Calculated properties

Calculations on a Sc-on-Ba substitution in 2H-barium nickel trioxide (1 out of 6) with hybrid DFT (HSE06) yield a substitution energy of -0.89 eV.
Calculations on an As-on-S substitution in Zn5SSe3Te (R3m, no. 160) (1 out of 4) with r2SCAN+D4 yield a substitution energy of 2.04 eV.
Calculations on a Te-on-Zn substitution (6-fold site) in ordered inverse spinel dizinc titanate (1 out of 8) with DFT (PBEsol) yield a substitution energy of 4.85 eV.
Calculations on a Pb-on-Al substitution (site 2 of 2) in Ga4Al3As7 (P1, no. 1) (1 out of 6) with MACE-MPA-0 (machine-learned potential) yield a substitution energy of 1.68 eV.
Calculations on Mo substituting for V (site 2 of 2) in V2Ir3Pt3 (P-6m2) (1 in 6) with vdW-DF-C09 (remark: doubtful: it includes the strain energy of another functional's geometry) yield a substitution energy of 0.79 eV.
Calculations on S substituting for Cl (site 2 of 3) in TiN3Cl3 (P-1) (1 in 12) with DFT (LDA) (remark: doubtful: it includes the strain energy of another functional's geometry) yield a substitution energy of 2.77 eV.
Calculations on a Zn-on-Al substitution (site 2 of 3) in In2GaAl3As6 (P1, no. 1) (1 out of 12) with DFT (LDA) (remark: doubtful: it includes the strain energy of another functional's geometry) yield a substitution energy of 1.09 eV.
Calculations on Nb substituting for Hf in HfZr2S6 (R-3) (1 in 4) with vdW-DF (remark: doubtful: it includes the strain energy of another functional's geometry) yield a substitution energy of 2.38 eV.
Calculations on Zr substituting for Nb in Sr2AlNbO6 (Fm-3m) (1 in 4) with PET-OMat-S+D3(BJ) (machine-learned potential) yield a substitution energy of -0.81 eV.
Calculations on Co substituting for Cr (12-fold site) in Cr (Pm-3n) (1 in 32) with hybrid DFT (HSE06) yield a substitution energy of 0.97 eV.
Calculations on a Pt-on-Ni substitution (4-fold site) in AuNi5Te8 (I-4m2, no. 119) (1 out of 10) with DFT (PBEsol) yield a substitution energy of -0.25 eV.
With r2SCAN+rVV10, we obtain for Cu substituting for Ni in LaNi2Al5 (Immm) (1 in 8) (remark: doubtful: it includes the strain energy of another functional's geometry) a substitution energy of 0.80 eV.
Calculations on Pb substituting for Sb in SbTeSe (C2/m) (1 in 12) with MACE-MPA-0 (machine-learned potential) yield a substitution energy of -0.19 eV.
With TM, we obtain for a Pb-on-Tl substitution in Rb2NaTlF6 (Fm-3m, no. 225) (1 out of 4) (remark: doubtful: it includes the strain energy of another functional's geometry) a substitution energy of -0.24 eV.
Calculations on a Sn-on-In substitution (site 1 of 3) in In6GaSb7 (C2/m, no. 12) (1 out of 18) with PET-MAD-S 1.6 (machine-learned potential) yield a substitution energy of 0.15 eV.
With DFT (PBEsol), we obtain for Pb substituting for In (next to 1 P and 3 Sb) in In3Ga3PSb5 (Cm) (1 in 9) (remark: doubtful) a substitution energy of 0.88 eV.
With hybrid DFT (HSE06), we obtain for a P-on-Se substitution (site 1 of 3) in WMo3Se6Te2 (Cm, no. 8) (1 out of 12) (remark: doubtful: it includes the strain energy of another functional's geometry) a substitution energy of 1.39 eV.
Calculations on Pt substituting for Pd (next to 4 Nb and 8 Pd) in ScNbPd6 (P4/mmm) (1 in 24) with DFT (r2SCAN) yield a substitution energy of -0.48 eV.
Calculations on an Ag-on-Cu substitution in VCuGa2 (P4/mmm, no. 123) (1 out of 8) with DFT (PBEsol) yield a substitution energy of 0.69 eV.
With DFT (PBEsol), we obtain for Au substituting for Zn (next to 8 Y and 6 Zn) in Y6RhZn5 (C2/m) (1 in 15) a substitution energy of -0.99 eV.
Calculations on N substituting for Se in Ni3In2Se2 (R-3m) (1 in 8) with SG4 yield a substitution energy of 1.69 eV.
With DFT (PBEsol), we obtain for an Ag-on-Sr substitution in Sr2ZrTiO6 (C2/m, no. 12) (1 out of 6) a substitution energy of 7.46 eV.
Calculations on a C-on-N substitution (site 5 of 6) in BaWN3 (P1, no. 1) (1 out of 18) with AM05 (remark: doubtful: it includes the strain energy of another functional's geometry) yield a substitution energy of 1.87 eV.
With PET-OMat-S (machine-learned potential), we obtain for In substituting for Zn (next to 4 S) in Mg2Zn2S3Se (R3m) (1 in 8) a substitution energy of 1.10 eV.
Calculations on a S-on-O substitution (site 1 of 2) in Li2H4O2BrI (Pmm2, no. 25) (1 out of 8) with hybrid DFT (HSE06) (remark: doubtful: it includes the strain energy of another functional's geometry) yield a substitution energy of 3.12 eV.
With DFT (LDA), we obtain for a Pb-on-Mg substitution in CaIrO3-type magnesium metagermanate (1 out of 6) (remark: doubtful: it includes the strain energy of another functional's geometry) a substitution energy of 5.32 eV.
With DFT (LDA), we obtain for a Br-on-I substitution in bismuth selenide iodide (BiSeI) (Pnma, no. 62) (1 out of 8) (remark: doubtful: it includes the strain energy of another functional's geometry) a substitution energy of -0.27 eV.
With DFT (r2SCAN), we obtain for a Ni-on-Nb substitution in niobium(II) sulfide (NbS) (P3m1, no. 156) (1 out of 18) a substitution energy of 0.79 eV.
With DFT (PBEsol), we obtain for a Mg-on-Cu substitution in stannite Cu2HgSnSe4 (1 out of 8) a substitution energy of -1.41 eV.
Calculations on a Br-on-Te substitution (site 2 of 3) in PtPd3Te8 (C2/m, no. 12) (1 out of 24) with PET-OMat-S (machine-learned potential) yield a substitution energy of 0.03 eV.
With hybrid DFT (HSE06), we obtain for a Hf-on-Ta substitution in Ta3Zn2N (P4_132, no. 213) (1 out of 12) (remark: doubtful: it includes the strain energy of another functional's geometry) a substitution energy of -0.22 eV.
With DFT (PBEsol), we obtain for a Ge-on-Sb substitution in HgSbP (P3m1, no. 156) (1 out of 9) a substitution energy of -0.07 eV.